Calculations on ilmenite-type CuVO3 (R-3) with r2SCAN+rVV10 yield a ΔE_f of -2.0 eV/atom.